{"compound": "AlGe2TaO6", "space_group": "Fm-3m", "system": "at 4 GPa", "method": "GGA-PBE", "atomic volume [Å^3/atom]": 11.3}
{"compound": "Ba3Ti2SnO9", "space_group": "P4/mmm", "system": "+1.6% biaxial strain in the (100) plane", "method": "GGA-PBE", "effective mass of electrons [m₀]": 0.68}
{"compound": "WMo2Se6", "space_group": "P3m1, trigonal", "method": "PBE0@PBE", "computed Eg [eV]": 2.03}
{"compound": "Hf2Zr3N5", "space_group": "I4/mmm, tetragonal", "system": "on the lattice of Hf2Ti3N5", "method": "GGA-PBE", "electronic density of states near the Fermi level (within about 0.2 eV) [states/eV per atom]": 0.277}
{"compound": "InScO3", "space_group": "R-3c, rhombohedral", "method": "MACE-MPA-0+D3(BJ) (machine-learned potential)", "lowest optical phonon frequency at Γ (imaginary shown as negative) [1/cm]": -158.8}
{"compound": "CaTi2O4", "space_group": "Cmcm, orthorhombic", "system": "+1.6% uniaxial strain along [010]", "method": "PBEsol+U", "computed Eg [eV]": 0.00}
{"compound": "CoPtFe", "space_group": "I4mm, tetragonal", "method": "PET-OMat-S (machine-learned potential)", "compression modulus [GPa]": 182}
{"compound": "Sr3HfTi2O9", "space_group": "Cmmm, orthorhombic", "system": "+1% biaxial strain in the (001) plane", "method": "GGA-PBEsol", "a-axis length [Å]": 5.652, "b-axis length [Å]": 16.96, "c [Å]": 3.964, "crystal density [g/cm3]": 5.953, "mean nearest-neighbor separation [Å]": 2.113, "minimum first-shell distance around O [Å]": 1.943}
{"compound": "SrEu", "space_group": "Cmmm, orthorhombic", "method": "HSEsol", "net magnetic moment μ [Bohr magnetons per atom]": 0.00}
{"compound": "TiTa6", "space_group": "R-3, rhombohedral", "method": "GGA-PBEsol", "electronic density of states near the Fermi level (within about 0.2 eV) [states/eV per atom]": 1.516}
{"compound": "Zr8N5", "space_group": "P-4m2, tetragonal", "method": "AM05", "electronic density of states near the Fermi level (within about 0.4 eV) [states/eV per atom]": 0.489}
{"compound": "FeSe", "system": "sheet", "method": "GGA-PBEsol", "remark": "doubtful", "a-axis length [Å]": 3.620, "mean nearest-neighbor separation [Å]": 2.277, "thickness between the outermost atoms [Å]": 2.764}